{"compound": "HgBeZn2S2Se2", "space_group": "P2, no. 3", "method": "r²SCAN+D3(BJ)", "remark": "doubtful: it includes the strain energy of another functional's geometry", "formation energy from the elements [eV per atom]": -0.76}